Simulation summary

Compound & Case & Theory & Remark & net Rh loading per cycle at T = 400 °C [atoms/nm²] \\
\hline
Rh growth on Rh(111) by thermal ALD with alternating pulses of Rh(C2H4)2(acac) and NH3 & doses: 10 Pa for 2 s then 100 Pa for 10 s, with 5 s purges, acac: acetylacetonate & a mean-field microkinetic model on r2SCAN+rVV10//rev-vdW-DF2 (worse than guessing on published processes) & this model missed its lab check; the model has no sink for the precursor's carbon, so any that stays limits growth; saturation is unsure, as dense layers rebuild the surface; the slab's lower magnetic state isn't used; self-limited growth & 3.5 \\